DFT results

We ran mBEEF on C2 O4 Rb1 S2 Sc1 (#2) (remark: doubtful: it includes the strain energy of another functional's geometry) and found that its ΔH_mix relative to RbScC2O6 (R-3) and RbScC2S6 (R-3) is 22.04 meV atom⁻¹.
When C2 O1 Rb1 S5 Sc1 (#1) is calculated with r2SCAN (remark: doubtful: the cell and its end members may not have kept one structure), the ΔH_mix relative to RbScC2O6 (R-3) and RbScC2S6 (R-3) is 9.603 meV atom⁻¹.